| compound | case | method | remark | ¹⁷O quadrupolar coupling constant C_Q [MHz] | asymmetry ηQ of the quadrupole coupling tensor |
|---|---|---|---|---|---|
| amorphous InGaZnO4 | O atom (bonded to 2 Ga and 2 Zn at 1.89 to 2.29 Å), pristine structure from quench run 5 | r²SCAN | such values missed their lab check; a learned potential made the glass | -1.63 | 0.83 |